SevenNet-0 (machine-learned potential) run on Cs3CoBr5 (I4/mcm), +2% biaxial strain in the (001) plane, other dimensions held finished: strain energy = 1.935 meV/atom, ⟨σ∥⟩ (tension positive) = 0.340 GPa